At the r2SCAN+rVV10 level, the etch step (*Ge)3GeH + HCl(g) → (*Ge)3GeCl + H2(g) (HCl replacing H) on Ge(111), with one H on each top Ge atom (1.25 nm² cell) shows a new Ge-Cl bond length in the product of 2.20 Å.